| crystal | space group | case | functional | remark | result |
|---|---|---|---|---|---|
| HfSe2TaTe2 | Cm, monoclinic | two-dimensional crystal, 1L | r2SCAN+D3(BJ) | - | mean nearest-neighbour (NN) spacing 2.681 Å; distance between the outermost atomic planes 3.399 Å; cell parameter a 3.717 Å; b 6.447 Å |
| GaYZn2 | - | (10-10) surface slab, ~7 Å thick, indexed on the ordered crystal's axes, outermost Y replaced by La | PBEsol | - | mean nearest-neighbour (NN) spacing 2.691 Å; distance between the outermost atomic planes 6.131 Å; substituent–host NN distance in the slab 2.958 Å |
| (11-20)-oriented Ir2O6Y surface | P-31m, trigonal | thickness t = 10.4 Å | r²SCAN | not the ground state | mean nearest-neighbour (NN) spacing 1.966 Å; slab thickness d between the centres of the outermost atoms 9.619 Å; shortest interatomic distance 1.832 Å |
| (001)-oriented Cl4Cu2KLi surface | I222, orthorhombic | thickness t = 8.0 Å | HSE06 | - | mean nearest-neighbour (NN) spacing 2.321 Å; slab thickness d between the centres of the outermost atoms 6.997 Å; shortest interatomic distance 2.135 Å |
| Ga2Pd2PtRh | - | (110) surface slab, ~7 Å thick, indexed on the ordered crystal's axes, outermost Ga replaced by Sn | PBEsol | - | mean nearest-neighbour (NN) spacing 2.524 Å; distance between the outermost atomic planes 6.512 Å; substituent–host NN distance in the slab 2.628 Å |
| (010)-oriented ClLuMoO4 surface | P-1, triclinic | thickness t = 11.9 Å | HSE06 | - | mean nearest-neighbour (NN) spacing 1.928 Å; slab thickness d between the centres of the outermost atoms 12.95 Å; shortest interatomic distance 1.725 Å |
| Nb3MoRu | Cmcm | (110) surface, 8.7 Å film | r²SCAN | - | mean nearest-neighbour (NN) spacing 2.617 Å; slab thickness d between the centres of the outermost atoms 7.908 Å; shortest interatomic distance 2.538 Å |
| (100)-oriented GeSc2Te4 surface | I-4m2, tetragonal | thickness t = 5.8 Å | r²SCAN | - | mean nearest-neighbour (NN) spacing 2.777 Å; slab thickness d between the centres of the outermost atoms 3.770 Å; shortest interatomic distance 2.733 Å |
| (0001)-oriented Cr3N2 surface | R-3c, rhombohedral | thickness t = 7.1 Å | r²SCAN | - | mean nearest-neighbour (NN) spacing 1.853 Å; slab thickness d between the centres of the outermost atoms 6.560 Å; shortest interatomic distance 1.799 Å |
| HfSe8Zr3 | R-3m, rhombohedral | two-dimensional crystal, number of layers: 2 | HSE06+D3 | - | mean nearest-neighbour (NN) spacing 2.671 Å; distance between the outermost atomic planes 9.613 Å; average spacing between adjacent layers 6.479 Å |
| (11-20)-oriented Al2AsP surface | R-3m, rhombohedral | thickness t = 9.0 Å | r²SCAN | - | mean nearest-neighbour (NN) spacing 2.438 Å; slab thickness d between the centres of the outermost atoms 7.925 Å; shortest interatomic distance 2.321 Å |
| Ag2AlF5 | Immm | (100) surface, 9.2 Å film | HSE06 | - | mean nearest-neighbour (NN) spacing 1.950 Å; slab thickness d between the centres of the outermost atoms 7.609 Å; shortest interatomic distance 1.745 Å |
| (11-20)-oriented Cd3MgSTe3 surface | R3m, rhombohedral | thickness t = 11.2 Å | HSE06 | - | mean nearest-neighbour (NN) spacing 2.678 Å; slab thickness d between the centres of the outermost atoms 9.699 Å; shortest interatomic distance 2.464 Å |
| LaZn2GaGe | Imm2 | (010) surface, 8.6 Å film | r²SCAN | - | mean nearest-neighbour (NN) spacing 2.669 Å; slab thickness d between the centres of the outermost atoms 6.861 Å; shortest interatomic distance 2.486 Å |
| (010)-oriented CuGeHf2 surface | P21/m, monoclinic | thickness t = 7.5 Å | r²SCAN | - | mean nearest-neighbour (NN) spacing 2.532 Å; slab thickness d between the centres of the outermost atoms 6.003 Å; shortest interatomic distance 2.414 Å |
| (100)-oriented AgAsO4Zn surface | I-4, tetragonal | thickness t = 12.4 Å | r²SCAN | - | mean nearest-neighbour (NN) spacing 1.802 Å; slab thickness d between the centres of the outermost atoms 11.92 Å; shortest interatomic distance 1.660 Å |
| Mg2NiGa3 | - | (010) film, about 8 Å thick (on the ordered crystal's own axes), with Li for the outermost Mg | PBEsol | - | mean nearest-neighbour (NN) spacing 2.538 Å; distance between the outermost atomic planes 6.971 Å; substituent–host NN distance in the slab 2.886 Å |
| (11-20)-oriented Cd2Ho surface | P6/mmm, hexagonal | thickness t = 4.9 Å | PBEsol | - | mean nearest-neighbour (NN) spacing 3.044 Å; slab thickness d between the centres of the outermost atoms 2.808 Å; shortest interatomic distance 2.976 Å |
| (11-20)-oriented C2Ge2Nb3Ti surface | P3m1, trigonal | thickness t = 6.3 Å | r²SCAN | - | mean nearest-neighbour (NN) spacing 2.230 Å; slab thickness d between the centres of the outermost atoms 5.001 Å; shortest interatomic distance 2.052 Å |
| (001)-oriented scheelite-type GeO4U surface | - | thickness t = 8.2 Å | PBEsol | - | mean nearest-neighbour (NN) spacing 1.862 Å; slab thickness d between the centres of the outermost atoms 7.197 Å; shortest interatomic distance 1.770 Å |
| (110)-oriented AlLiO2 surface | I41/amd, tetragonal | thickness t = 9.6 Å | HSE06 | - | mean nearest-neighbour (NN) spacing 1.849 Å; slab thickness d between the centres of the outermost atoms 8.352 Å; shortest interatomic distance 1.741 Å |
| ClSSc | Pmmn, orthorhombic | two-dimensional crystal, 1L | HSE06+D3 | - | mean nearest-neighbour (NN) spacing 2.523 Å; distance between the outermost atomic planes 5.529 Å; cell parameter a 3.675 Å; b 5.080 Å |
| (11-20)-oriented As2NiY2 surface | P63/mmc, hexagonal | thickness t = 8.1 Å | r²SCAN | - | mean nearest-neighbour (NN) spacing 2.613 Å; slab thickness d between the centres of the outermost atoms 6.324 Å; shortest interatomic distance 2.283 Å |
| (001)-oriented Mo8Ta3W surface | Immm, orthorhombic | thickness t = 4.8 Å | r²SCAN | - | mean nearest-neighbour (NN) spacing 2.591 Å; slab thickness d between the centres of the outermost atoms 3.070 Å; shortest interatomic distance 2.478 Å |
| (11-20)-oriented AlAsCaO surface | P63mc, hexagonal | thickness t = 9.7 Å | HSE06 | - | mean nearest-neighbour (NN) spacing 2.023 Å; slab thickness d between the centres of the outermost atoms 8.368 Å; shortest interatomic distance 1.695 Å |
| Zr4NiGe | I422 | (100) surface, 9.7 Å film | r²SCAN | - | mean nearest-neighbour (NN) spacing 2.702 Å; slab thickness d between the centres of the outermost atoms 8.267 Å; shortest interatomic distance 2.616 Å |
| (10-10)-oriented Al3Cu2NiY3 surface | P-62m, hexagonal | thickness t = 18.0 Å | r²SCAN | - | mean nearest-neighbour (NN) spacing 2.673 Å; slab thickness d between the centres of the outermost atoms 16.75 Å; shortest interatomic distance 2.530 Å |
| HgZn3Se4 | P3m1 | (11-20) surface, 6.1 Å film | HSE06 | - | mean nearest-neighbour (NN) spacing 2.437 Å; slab thickness d between the centres of the outermost atoms 4.730 Å; shortest interatomic distance 2.383 Å |
| (010)-oriented CLa6O5 surface | C2/m, monoclinic | thickness t = 16.4 Å | r²SCAN | - | mean nearest-neighbour (NN) spacing 2.501 Å; slab thickness d between the centres of the outermost atoms 14.67 Å; shortest interatomic distance 2.387 Å |
| Cu2AlBSe4 | I-4 | (100) surface, 13.4 Å film | HSE06 | - | mean nearest-neighbour (NN) spacing 2.170 Å; slab thickness d between the centres of the outermost atoms 14.18 Å; shortest interatomic distance 1.868 Å |
| (11-20)-oriented CuSbSn surface | P3m1, trigonal | thickness t = 4.0 Å | PBEsol | - | mean nearest-neighbour (NN) spacing 2.678 Å; slab thickness d between the centres of the outermost atoms 3.698 Å; shortest interatomic distance 2.555 Å |
| (001)-oriented IrRh2 surface | I41/amd, tetragonal | thickness t = 22.8 Å | r²SCAN | - | mean nearest-neighbour (NN) spacing 2.665 Å; slab thickness d between the centres of the outermost atoms 20.87 Å; shortest interatomic distance 2.615 Å |